Calculated properties

YLaNi4Ga2 (space group P-6m2, #187) by DFT-r2SCAN -> ρ_calc 7.224 g/cc, average nearest-neighbour interatomic distance 2.520 angstrom, cell parameter a 4.137 angstrom, lattice parameter c 9.336 angstrom, mean bond length between the La site and its 14 nearest neighbours 3.202 angstrom
Zr2P2O (space group C2/m, #12) by MACE-MPA-0 (machine-learned potential) -> shear modulus (VRH average) 40.71 GPa, Young's modulus (Voigt–Reuss–Hill average) 104.1 GPa, isotropic Poisson ratio (VRH) 0.278, longitudinal wave velocity of the polycrystalline aggregate 5.409 km/s, S-wave velocity of the polycrystalline material 2.998 km/s, elastic Debye temperature θD 372.0 K
CaMnSe2O8 (space group C2/m, #12), at the lattice parameters of CaMnS2O8 by r2SCAN+rVV10 -> largest single-site spin moment (m_max) 4.323 μB
Al3PBi2 (space group P3m1, #156) by DFT-r2SCAN (remark: without LO-TO splitting) -> ω_max(Γ) 418 1/cm
Ga2BiSbS4 (space group P2, #3) by DFT-r2SCAN -> ρ_calc 5.585 g/cc, average nearest-neighbour interatomic distance 2.508 angstrom, cell parameter a 6.154 angstrom, unit-cell parameter b 3.547 angstrom, lattice parameter c 8.396 angstrom, conventional unit cell angle β 103.9 °
Ti3Ge (space group I4/mmm, #139) by BEEF-vdW -> average DOS within approximately ±0.2 eV of the Fermi level 1.014 states/eV per atom, mean carrier speed at the Fermi energy 2.427 10⁵ m/s, shear modulus (VRH average) 64.00 GPa, Young's modulus (Voigt–Reuss–Hill average) 163.9 GPa, elastic stiffness c11 171.4 GPa, elastic stiffness c12 127.0 GPa
Zn3CdSSe2Te (space group Cm, #8) by DFT-PBEsol (remark: doubtful) -> static dielectric constant 11
KAu2PSe4 (space group I222), at 6 GPa by DFT-r2SCAN -> calculated electronic band gap 0.1 eV
Al5P2AsSb2 (space group I-4m2) by DFT-PBEsol -> volume 24 Å³/atom
LuZrTi2P2 (space group I4mm, #107) by PET-OMat-S (machine-learned potential) -> formation energy -1.1 eV atom⁻¹
ScInGaAl (space group Pmmm, #47) by r2SCAN+SOC -> formation energy -0.4 eV atom⁻¹
MgCdTe2 (space group P-4m2, #115) by PBEsol+D3 -> volume 33 Å³/atom